Computed values

4H-SiC, interstitial tantalum (Ta_i), 4H polytype, charge +2, spin 1/2, about Cs symmetry, nucleus: Ta with 6 C at 2.03 to 2.50 Å and 5 Si at 2.26 to 2.51 Å, part of the defect and with the most spin
functional: DD-PBE0 on HSE06 geometries
remark: transition-metal guests' couplings missed their lab check; much of the isotropic part may be the PAW potential's error; the PAW potential made test molecules' isotropic parts too large; the orbital term is left out, and may be large; the isotropic part lacks core polarization
isotropic hyperfine coupling constant of ¹⁸¹Ta: -188 MHz

HfZrO4 [Pc], carbon–tantalum defect pair (C_O–Ta_Hf), polar orthorhombic phase, Hf and Zr in alternate (001) planes, charge 0, spin 1/2, on the O site with 2 Hf and 1 Zr at a mean 2.11 Å, about C1 symmetry, nucleus: Ta with 1 C at 1.97 Å and 6 O at 2.04 to 2.26 Å, part of the defect, 1.97 Å from the atom with the most spin
functional: DD-PBE0 on HSE06 geometries
remark: transition-metal guests' couplings missed their lab check; this charge is never the stable one; much of the isotropic part may be the PAW potential's error; the PAW potential made test molecules' isotropic parts too large; the orbital term is left out, and may be large; the isotropic part lacks core polarization
isotropic hyperfine coupling constant of ¹⁸¹Ta: -87.9 MHz

monoclinic ZrO2 [P21/c], N on O's site next to Ta on Zr's site, charge -1, spin 1/2, on the O site with 4 Zr at a mean 2.21 Å, about C1 symmetry, nucleus: Ta with 6 O at 2.06 to 2.26 Å and 1 N at 2.11 Å, part of the defect and with the most spin
functional: DD-PBE0 on HSE06 geometries
remark: transition-metal guests' couplings missed their lab check; much of the isotropic part may be the PAW potential's error; the PAW potential made test molecules' isotropic parts too large; the orbital term is left out, and may be large; the isotropic part lacks core polarization
isotropic hyperfine coupling constant of ¹⁸¹Ta: -431 MHz

sapphire (Al2O3), substitutional tantalum on the aluminum site (Ta_Al), charge +1, spin 1/2, about C1 symmetry, nucleus: Ta with 6 O at 1.91 to 2.09 Å, part of the defect and with the most spin
functional: PBEsol on HSE06 geometries
remark: transition-metal guests' couplings missed their lab check; much of the isotropic part may be the PAW potential's error; the PAW potential made test molecules' isotropic parts too large; the orbital term is left out, and may be large; the isotropic part lacks core polarization
isotropic hyperfine coupling constant of ¹⁸¹Ta: -325 MHz

HfO2 [Pca21], La on Hf's site next to Ta on Hf's site, charge +1, spin 1/2, about C1 symmetry, nucleus: Ta with 7 O at 1.93 to 2.24 Å, part of the defect, 5.1 Å from the atom with the most spin
functional: PBEsol on HSE06 geometries
remark: transition-metal guests' couplings missed their lab check; a lower, rearranged state exists; the PAW potential made test molecules' isotropic parts too large; the electron may be partly the host's own; the isotropic part lacks core polarization
isotropic hyperfine coupling constant of ¹⁸¹Ta: -2.06 MHz